Calculations on GaAlAs2 in the P-4m2 structure with 6.25% Te occupancy of the As sublattice (1.4×10²¹ cm⁻³) (ordered alloy, neutral dopants in a periodic supercell, undoped r2SCAN lattice parameters, without SOC) with HSE06 on r²SCAN geometries (remark: not checked against measurements) yield a position of the Γ conduction-band minimum relative to Ec before doping of 0.049 eV, an EC at 0.94 of ΓM minus E_CBM (undoped host) of 0.254 eV and a change on doping in the energy of the conduction valley at 0.94 of the way from Γ to M relative to the band edge of -0.052 eV. With HSE06 on r²SCAN geometries, we obtain for Ge (Fd-3m) with Ti on 3.12% of the Ge sites (1.4×10²¹ cm⁻³) (periodic array of neutral dopants, at the undoped r2SCAN lattice, no spin-orbit coupling, conduction band edge taken at L) (remark: not checked against measurements) a position of the Γ conduction-band minimum relative to Ec before doping of -0.047 eV, a doping shift ΔEΓ − ΔEc of the CB valley at Γ relative to the band edge of 0.095 eV and an undoped-host conduction valley offset from the CBM at 0.81 along Γ→X of 0.323 eV.